DFT results

formula	symmetry	case	functional	surface energy per unit area [J m-2]
LiAuP2	C2/m, No. 12	(0 1 0) facet, 11.3 Å thick	DFT (PBEsol)	0.9
Ag2SiTe3	Cmc2_1, No. 36	(0 1 0) facet, 11.4 Å thick	r2SCAN meta-GGA	0.2
MgHfIr2	Fm-3m, No. 225	(1 1 0) facet, 4.5 Å thick	PET-OMat-S (machine-learned potential)	1.8
Rh2NiIn3	P-3m1	(10-10) surface, 7.8 Å film	DFT (PBEsol)	1.4